Simulation summary

crystal & space group & case & functional & remark & result \\
\hline
CsHSO4 & P21/c & P substituting for O (site 3 of 4), 1 in 16 & DFT (PBE) & - & net spin moment of the cell 1 μB; largest spin moment on one atom 0.294 μB \\
GaAlAs$_2$ & P1 & neutral missing Al atom (site 3 of 3), supercell of 24 atoms & MS2 & doubtful & net spin moment of the cell 1.081 μB \\
W$_3$MoS$_8$ & Imm2 & Mo-site Sb, 1 in every 4 substituted & DFT-LDA & doubtful & net spin moment of the cell 0.083 μB; largest spin moment on one atom 0.010 μB \\
parascandolaite (KMgF$_3$) & - & Mg-site Cu, 1 in every 7 substituted & DFT (PBE) & - & net spin moment of the cell 1 μB; largest spin moment on one atom 0.760 μB \\
HfZr$_2$TiO$_8$ & I$\bar{4}$ & neutral missing Zr atom (4-fold site), supercell of 24 atoms & DFT (PBEsol) & doubtful: the moment doesn't fit the electron count, so bands are partly filled on this k-mesh & net spin moment of the cell 1.002 μB; largest spin moment on one atom 0.433 μB \\
Mg$_4$AlNbO$_8$ & I$\bar{4}$ & neutral missing Mg atom, supercell of 28 atoms & DFT (PBEsol) & - & net spin moment of the cell 2 μB; largest spin moment on one atom 0.418 μB \\
PbCdI4 & R-3m & neutral Cd vacancy, 24-atom cell & PBE+D3(BJ) & doubtful: the moment doesn't fit the electron count, so bands are partly filled on this k-mesh & net spin moment of the cell 1.852 μB; largest spin moment on one atom 0.175 μB \\
Sr$_2$FeH$_6$ & Fm$\bar{3}$m & neutral missing Fe atom, supercell of 36 atoms & DFT (PBE) & - & net spin moment of the cell 2.001 μB; largest spin moment on one atom 0.736 μB \\
rhombohedral bismuth ruthenium scandium oxide (Bi2RuScO6) & R3, #146 & substitutional Si on the Bi site (site 1 of 2), 1 in 6 & DFT (PBEsol) & - & net spin moment of the cell 2.003 μB; largest spin moment on one atom 0.729 μB \\
half-Heusler TiPtGe & F$\bar{4}$3m & Pt-site Co, 1 in every 8 substituted & revPBE & doubtful & net spin moment of the cell 0.001 μB; largest spin moment on one atom 0.000 μB \\
RbNaHI & P4mm & Te substituting for I, 25% Te & DFT-LDA & doubtful & net spin moment of the cell 0.000 μB; largest spin moment on one atom 0.000 μB \\
cubic perovskite KMnF$_3$ & - & Mn-site Al, 1 in every 8 substituted & DFT (r2SCAN) & doubtful: the moment doesn't fit the electron count, so bands are partly filled on this k-mesh & net spin moment of the cell 5.003 μB; largest spin moment on one atom 4.564 μB \\